monoclinic Sr2PH in P21/c, no. 14 / r²SCAN+rVV10 / density 3.51 g/cm³ / energy above competing phases 7 meV/atom / cohesive energy 3.52 eV/atom
rhombohedral Na2YScSeS3 in R3m, no. 160 / DFT (r2SCAN) / density 3.34 g/cm³ / energy above competing phases 15 meV/atom / cohesive energy 4.74 eV/atom
Zn2GaAl in R-3m / r²SCAN+rVV10 / density 6.15 g/cm³ / cohesive energy 2.47 eV/atom / states at Fermi level 0.282 per eV per atom
rhombohedral Cu3ZnRe6AsTe3S7 in R3c, no. 161 / DFT (r2SCAN) / density 7.19 g/cm³ / energy above competing phases 83 meV/atom / cohesive energy 4.58 eV/atom
hexagonal Sc2Nb2AlC3 in P63/mmc, no. 194 / DFT-PBEsol / density 5.13 g/cm³ / energy above competing phases 22 meV/atom / states at Fermi level 0.31 per eV per atom
rhombohedral MnHfO3 in R-3, no. 148 / r²SCAN+U / density 7.66 g/cm³ / energy above competing phases 31 meV/atom
cubic Nb3MoC4 in Pm-3m, no. 221 / DFT (r2SCAN) / density 7.96 g/cm³ / cohesive energy 7.35 eV/atom / states at Fermi level 0.422 per eV per atom
monoclinic SrCa2GeS4 in Cm, no. 8 / r²SCAN+rVV10 / density 3.18 g/cm³ / energy above competing phases 57 meV/atom / cohesive energy 4.75 eV/atom
monoclinic HfZr5N5 in C2/m, no. 12 / DFT (r2SCAN) / density 8.13 g/cm³ / energy above competing phases 15 meV/atom / cohesive energy 7.13 eV/atom / states at Fermi level 0.40 per eV per atom
trigonal LiV2O2F in P-3m1, no. 164 / r²SCAN+U / density 4.25 g/cm³ / energy above competing phases 334 meV/atom
tetragonal ThMnSbN in P4/nmm, no. 129 / DFT (r2SCAN) / density 8.22 g/cm³ / cohesive energy 5.37 eV/atom
trigonal HgGeTe in P3m1, no. 156 / r²SCAN+rVV10 / density 8.21 g/cm³ / energy above competing phases 131 meV/atom / cohesive energy 2.41 eV/atom / states at Fermi level 0.21 per eV per atom
orthorhombic Ba3Sb2As2 in Fdd2, no. 43 / r²SCAN+rVV10 / density 5.23 g/cm³ / energy above competing phases 25 meV/atom / cohesive energy 3.75 eV/atom
K2Ag2ThSe4 in C2/m / r²SCAN+rVV10 / density 5.71 g/cm³ / energy above competing phases -14 meV/atom / cohesive energy 4.10 eV/atom
rhombohedral La2Ir3Al in R-3m, no. 166 / DFT (r2SCAN) / density 12.72 g/cm³ / cohesive energy 6.34 eV/atom / states at Fermi level 0.342 per eV per atom
monoclinic TbInF4 in Cm, no. 8 / DFT (r2SCAN) / density 5.72 g/cm³ / energy above competing phases 129 meV/atom